Crystal; Symmetry; System; Method; Surface energy γ [J/m2]
Br2Cs4PdTe2(130); Cmmm; -; r2SCAN+rVV10; 0.30
OsSSe(0001); R3; -; r2SCAN; 1.48
Ba24AgN8F23; Cm; (001) surface; r2SCAN; 0.33
InCrO3; Pnma; (100) surface; r2SCAN+U; 1.73